Simulation summary

non-polar orthorhombic (Pbcn) HfO2, clamped to the polar phase's (011) plane at +1% biaxial strain, in its own lowest orientation | r2SCAN+rVV10 | Hf effective coordination number 5.8 | average bond distance of Hf to its bonded neighbors 2.072 Å | O effective coordination number 2.9 | average bond distance of O to its bonded neighbors 2.072 Å